PBE run on BiGa4Sb3 in Amm2 finished: formation energy = -0.1 eV/atom
LDA run on N2ScY in P4/mmm finished: formation energy = -2.1 eV/atom
PBE run on C2Cr2Mn5Sm in Cmmm finished: formation energy = 0.1 eV/atom
PET-OMat-S (machine-learned potential) run on AlInN2 in Cmmm finished: formation energy = -0.3 eV/atom
PW91 run on BaF8Sr3 in C2/m (remark: doubtful: it includes the strain energy of another functional's geometry) finished: formation energy = -3.9 eV/atom
PBEsol run on SnSi4C5 in R3m finished: formation energy = 0.0 eV/atom
PBE+D3(BJ) run on Cl8HfTi in P2 finished: formation energy = -1.8 eV/atom
PBE+U run on C7EuReY2 in Cmcm finished: formation energy = 0.5 eV/atom